r2SCAN+rVV10 gives the reaction F* + SiMe3(NMe2) → NMe2* + SiMe3F (SiMe3(NMe2) = (dimethylamino)trimethylsilane) on amorphous HfO2 with 6.7 F per nm² (1.19 nm² cell) (remark: one patch of a glass that a learned potential made; the slab has a lower form) a Bader charge on the reacting Hf atom in the transition state of 2.79 e, a Bader charge on the reacting F atom in the transition state of -0.85 e, a Bader charge on the reacting Si atom in the transition state of 2.97 e and a Bader charge on the reacting N atom in the transition state of -1.24 e.